DFT results

Formula & System & Functional & Remark & E_B(Hf 4f7/2) − E_B(substrate Hf 4f7/2) [eV] & Initial-state part of BE(Hf 4f7/2) − BE(substrate Hf 4f7/2) [eV] & Final-state contribution to the Hf 4f7/2 core-level shift relative to the substrate peak [eV] \\
\hline
bare monoclinic HfO2(001) & surface Hf atom (bonded to 5 O, and to N of the adsorbate; 0.6 Å below the adsorbate-free surface's top heavy atom; one of 2 alike) beside intact adsorbed Hf(NMe2)4, coverage 0.95 per nm² & r2SCAN ΔSCF on r2SCAN+rVV10 geometries & its lab check passed, but had no case like this; the surface is metastable, as it has a lower form; partly dissociated, with a bond stretched by over 18%; includes a rearrangement of the slab; less sure for a transition metal in a compound & -0.35 & -0.43 & 0.08 \\